Simulation summary

HSE06+D3(BJ) run on Ta2PdS6 (space group C2/m, no. 12), vanadium atom occupying a tantalum lattice site, 16.7% V-doped (remark: doubtful: the average over energy may be far from the value at the Fermi level itself, and can even change the other way) finished: electronic density of states near the Fermi level (within about 0.4 eV) = 0.071 states/eV per atom
HSE06 run on Ti2MoCo6Ni3 (space group R3m, no. 160) finished: electronic density of states near the Fermi level (within about 0.4 eV) = 0.464 states/eV per atom
r2SCAN+SOC run on A15 Nb3In, sodium atom occupying an indium lattice site (Na_{In}), site fraction 1/8 finished: electronic density of states near the Fermi level (within about 0.4 eV) = 1.222 states/eV per atom
PBEsol run on Co3Ni3Cu (space group P63/m, no. 176), neutral nickel vacancy (V_{Ni}), 28-atom host supercell finished: electronic density of states near the Fermi level (within about 0.4 eV) = 1.138 states/eV per atom, near-EF spin polarization = -68.42 %, total magnetization of the cell = 27.03 μB, maximum local spin moment = 1.749 μB